With r²SCAN+rVV10, we obtain for ordered AgIn0.5Ga0.5Te2 (I-4, #82) (temperature: 300) a lattice thermal conductivity along the most conductive direction at 300 K (BTE, r2SCAN) of 1.48 W/(m·K), a direction-averaged phonon thermal conductivity of the isotopically pure crystal at 300 K from the Boltzmann transport equation with r2SCAN of 1.48 W/(m·K), a 4-phonon to total scattering rate ratio for heat-carrying modes (phonon BTE, r2SCAN, 300 K) of 30.0 %, a κ-weighted median phonon MFP (r2SCAN, BTE, 300 K) of 70.1 nm, a lattice thermal conductivity along the a axis at 300 K from the Boltzmann transport equation with r2SCAN of 1.48 W/(m·K) and a b-axis κ_l at T = 300 K obtained by solving the BTE with the r²SCAN functional of 1.48 W/(m·K).
With r²SCAN+rVV10, we obtain for WS4 (Ibam) a magnetic moment per atom of 0.00 μB/atom.